Simulation summary

When tetragonal Bi2CuCa [P4/nmm, no. 129] is calculated with PBEsol (remark: doubtful), the density of states within about 0.4 eV of the Fermi level is 0.448 states/eV per atom.